DFT results

Task: estimate the HSE06 result for a neutral silver-on-yttrium antisite in Y2AgGe2 (space group P4/mbm, tetragonal) (30-atom cell, from the pure elements) (remark: doubtful: it includes the strain energy of another functional's geometry).
Answer: defect formation energy 3.1 eV

Q: What does r2SCAN+SOC give for a neutral B interstitial in Ti2InN (space group R3m) (28-atom cell, from the pure elements)?
A: The defect formation energy is 2.0 eV.

Task: estimate the SevenNet-0 (machine-learned potential) result for a neutral magnesium vacancy (site 2 of 3) in Mg3Cd5Te8 (space group Pm, monoclinic) (32-atom cell, from the pure elements).
Answer: defect formation energy 2.3 eV

Task: estimate the r2SCAN result for a neutral potassium vacancy (next to 4 Bi, 3 K, 3 Na and 1 Rb) in RbK3Na2Bi2 (space group P3m1, trigonal) (32-atom cell, from the pure elements).
Answer: defect formation energy 1.4 eV

Task: estimate the HSE06 result for a neutral arsenic vacancy (site 1 of 6) in In6GaPAs6 (space group Imm2, orthorhombic) (28-atom cell, from the pure elements) (remark: doubtful: it includes the strain energy of another functional's geometry).
Answer: defect formation energy 2.9 eV

Task: estimate the HSE06 result for neutral helium at an interstitial site in RbSnCl2I (space group P-1, triclinic) (30-atom cell, from the pure elements).
Answer: defect formation energy 0.2 eV

Q: What does SevenNet-0 (machine-learned potential) give for a neutral calcium-on-aluminum antisite (next to 2 Al and 4 Ir) in Ca2Ir2Al3 (space group C2/m, monoclinic) (28-atom cell, from the pure elements)?
A: The defect formation energy is 2.2 eV.

Task: estimate the r2SCAN+SOC result for a neutral nitrogen vacancy (site 3 of 5) in Hf3Nb4C2N5 (space group Cm, monoclinic) (42-atom cell, from the pure elements) (remark: doubtful: it includes the strain energy of another functional's geometry).
Answer: defect formation energy 3.2 eV

Q: What does SevenNet-l3i5 (machine-learned potential) give for a neutral nitrogen vacancy (next to 6 Ta) in Ta2WN3 (space group P-6m2, hexagonal) (24-atom cell, from the pure elements)?
A: The defect formation energy is 3.7 eV.

Q: What does AM05 give for a neutral sulfur self-interstitial in LaAuS2 (space group Pc, monoclinic) (32-atom cell, from the pure elements) (remark: doubtful: it includes the strain energy of another functional's geometry)?
A: The defect formation energy is -0.1 eV.

Q: What does PET-OMAD-S+D3(BJ) (machine-learned potential) give for a neutral S-on-Se antisite (site 2 of 5) in In4Ga2Se5S (space group P3m1) (36-atom cell, from the pure elements)?
A: The defect formation energy is -0.4 eV.

Task: estimate the r2SCAN result for a neutral arsenic-on-tin antisite (site 3 of 3) in Ba2Au3Sn4As (space group P-4m2, tetragonal) (30-atom cell, from the pure elements).
Answer: defect formation energy 0.2 eV

Task: estimate the AM05 result for a neutral barium vacancy in Li3Ba2NbN4 (space group C2/c, monoclinic) (60-atom cell, from the pure elements) (remark: doubtful: it includes the strain energy of another functional's geometry).
Answer: defect formation energy 4.4 eV

Q: What does r2SCAN give for a neutral arsenic vacancy (site 1 of 3) in Ga3B3NAs5 (space group P2, monoclinic) (24-atom cell, from the pure elements)?
A: The defect formation energy is 0.8 eV.

Q: What does r2SCAN give for a neutral As vacancy (site 2 of 4) in Zr3TiAs4 (space group P3m1) (32-atom cell, from the pure elements)?
A: The defect formation energy is 4.0 eV.

Q: What does PET-OMAD-S (machine-learned potential) give for a neutral selenium self-interstitial in MgScSe2 (space group P-3m1, trigonal) (36-atom cell, from the pure elements)?
A: The defect formation energy is 1.8 eV.

Q: What does SevenNet-0 (machine-learned potential) give for a neutral selenium vacancy (6-fold site) in lanthanum(III) selenide (space group P2_1/m, monoclinic) (30-atom cell, Se-rich) (remark: doubtful: a label or description may not fit the structure that was computed)?
A: The defect formation energy is 2.3 eV.

Q: What does AM05 give for a neutral Au-on-Ag antisite (site 6 of 7) in AuAg14Zn (space group Amm2) (32-atom cell, from the pure elements) (remark: doubtful: it includes the strain energy of another functional's geometry)?
A: The defect formation energy is -0.2 eV.

Task: estimate the PBEsol result for a neutral Mg interstitial in Mg4Pd2Sn5 (space group P2/m) (33-atom cell, from the pure elements).
Answer: defect formation energy 0.9 eV

Task: estimate the r2SCAN result for a neutral palladium vacancy (next to 3 Mg, 6 Pd, 4 Sc and 1 Sn) in MgSc2Pd4Sn (space group R-3m, rhombohedral) (32-atom cell, from the pure elements).
Answer: defect formation energy 1.6 eV

Q: What does PET-OMat-S (machine-learned potential) give for a neutral Al vacancy (site 2 of 2) in TiTaRu4Al2 (space group P4/mmm) (32-atom cell, from the pure elements)?
A: The defect formation energy is 4.8 eV.

Task: estimate the r2SCAN+SOC result for a neutral barium self-interstitial in Ba2IrPt3Ge4 (space group P-4m2, tetragonal) (30-atom cell, from the pure elements) (remark: doubtful: it includes the strain energy of another functional's geometry).
Answer: defect formation energy 3.6 eV

Task: estimate the PET-OMAD-S+D3(BJ) (machine-learned potential) result for a neutral sulfur vacancy in CdHgSSe (space group Pmn2_1, orthorhombic) (32-atom cell, from the pure elements).
Answer: defect formation energy 1.9 eV

Q: What does r2SCAN give for a neutral germanium vacancy in Ba4GeP (space group Fddd, orthorhombic) (24-atom cell, from the pure elements) (remark: doubtful: it includes the strain energy of another functional's geometry)?
A: The defect formation energy is 2.4 eV.